DFT results

compound	symmetry	case	theory	remark	result
Sc + Y system (two neutral atoms in free space)	-	lowest electronic state found, relative to the separate atoms	scalar-relativistic r2SCAN	not checked against measurements	E_int at R = 1.2 Å 55.34 eV; E_int at R = 1.3 Å 36.44 eV; E_int at R = 1.4 Å 23.85 eV; E_int at R = 1.5 Å 15.36 eV; E_int at R = 1.6 Å 9.685 eV; E_int at R = 1.8 Å 3.350 eV
gaseous LaCp	-	name: (cyclopentadienyl)lanthanum	ωB97M-V//ωB97X-D3(BJ)	a ground state's spin is unsure; spin-contaminated	multiplicity of the electronic ground state 1
the gas-phase protolysis AlF3 + HI → AlF2I + HF	-	-	r2SCAN-D4//ωB97X-D3(BJ)	-	ΔH_rxn at 298 K 38.4 kJ/mol
CoSi2	Fm-3m	free-standing 1.24 nm thick (100) film, 9 atomic layers, both faces Si-terminated, with 7.1 Cl atoms/nm² adsorbed in an ordered layer on the top face, 300 K, current along [001]	r²SCAN	not checked against measurements	width-normalized ballistic conductance 12.7 G₀/nm; ballistic conductance per unit area 0.791 ×10¹⁵ S/m²; ballistic conductance per area normalized to the bulk value 0.997; conductivity relative to bulk at the same constant relaxation time 0.766; ballistic conductance relative to the clean film along the same crystal direction 0.864
free-standing monolayer 1H-MoS2 with a 21.8°, S-S-bonded 5-7 tilt boundary and one adsorbed Cu atom	-	where it lands	r2SCAN+rVV10	this method missed its lab check	out-of-plane distance from the centre plane of the sheet 0.92 angstrom
a free-standing (011) film of 8 cation layers cut from polar orthorhombic (Pca21) ZrO2	-	polar axis c, with 1 × (O replaced by N on the positive face and O replaced by F on the negative face) per 38 Å² cell	HSE06 on r2SCAN+rVV10 geometries	this method missed its lab check; the k-mesh can miss a band edge	bulk-referenced IP on the positive side of the polarization 7.13 eV; bulk-referenced ionization potential of the negatively polarized surface 7.12 eV
Al4Ca	I4/mmm	Ca vacancy	RPBE + dilute-defect thermodynamics with r2SCAN vibrations	the same calculation in r2SCAN missed its lab check on diffusion in compounds	log₁₀ of the thermal-equilibrium defect concentration per lattice site at 400 °C at exact stoichiometry -6.4; log10 ceq (per lattice site) at 400 °C, Al-rich by 0.2 at.% -4.2; log10 ceq (per lattice site) at 400 °C, Ca-rich by 0.2 at.% -17.0
gas-phase reaction [ZnMe(OMe)]2 → 2 ZnMe(OMe)	-	-	CCSD(T)//PBE0-D3(BJ)	not checked against measurements	reaction enthalpy for dissociation at 298 K 170.2 kJ/mol